DFT results

* BaFeSeO6 [C2], spins up-down-up-down: LDA+U (remark: doubtful) energy relative to the FM-initialized state 47.48 meV per Fe atom
* CuHfZr [No. 129]: LDA (VWN) N(E) within ~0.2 eV of EF 0.610 states/eV per atom
* AlNiAsSe [No. 160]: r²SCAN (remark: without LO-TO splitting) maximum zone-center phonon frequency (no LO-TO splitting) 365 cm-1
* Au2AgSb [No. 123], constrained to the InAu2Sb lattice: r²SCAN (remark: doubtful) N(E) within ~0.2 eV of EF 0.335 states/eV per atom, mean carrier speed at the Fermi energy 11.26 10⁵ m/s
* AlGa3AsSb3 [P3m1], +2% biaxial strain in the (0001) plane: PET-OMat-S (machine-learned potential) strain-induced change in total energy 7.268 meV per atom, avg. in-plane stress (+ = tension) 1.987 GPa
* Co5Ge3 [Cmmm]: PET-OMat-S (machine-learned potential) volume 12 A^3/atom
* Zn3BeHg2Mg2S8 [No. 6]: GGA-PBEsol strong optical absorption onset E_onset at 10 μm⁻¹ 2.888 eV, 589 nm reflectivity 22.11 %, refractive index at a wavelength of 589 nm 2.754, 589 nm extinction coefficient 0.226, refractive index at a wavelength of 193 nm 2.543, 193 nm extinction coefficient 1.890
* MnNi2 [C2/m]: r²SCAN minimum first-shell coordination distance d_min of Mn 2.523 Å, d_max from Mn to its first coordination shell 2.545 Å